Computed values

| Compound | Space group | System | experiment | Theory | Remark | Result |
|---|---|---|---|---|---|---|
| InScN2 | Pna2_1 | - | - | GGA-PBEsol | - | longest In bond length in the first coordination shell 2.178 Å |
| MoCrS4 | P-6m2 | (0001) plane strained biaxially by +2.4%, remaining dimensions unchanged | - | PBE+D3(BJ) | - | energy relative to the unstrained structure 15.62 meV atom⁻¹; average in-plane stress (tensile positive) 6.016 GPa |
| 27R-silicon carbide | - | -2.4% [1-100] uniaxial strain | unstrained SiC (α, P63mc): electron mass 0.6 m_e (averaged effective mass) | GGA-PBEsol | - | average electron effective mass 0.39 m0 |
| TiCr2Ge6 | C222 | (001) plane strained biaxially by -4.5%, remaining dimensions unchanged | - | BLYP | - | total magnetic moment per atom 0.2 μ_B/atom |
| ZrHf2SiO8 | Imm2 | - | - | GGA-PBEsol | - | formation energy from the elements -3.3 eV/atom |
| BaPbHf2O6 | P4/mmm | - | - | MACE-MPA-0 (machine-learned potential) | - | bulk modulus B_0 168 GPa |
| EuNi2Ga | Pnma | - | - | PBE+U | - | V/N 18 Å³/atom |
| ZrTiGe2 | Pmma | - | - | MACE-MPA-0 (machine-learned potential) | doubtful | V/N 18 Å³/atom |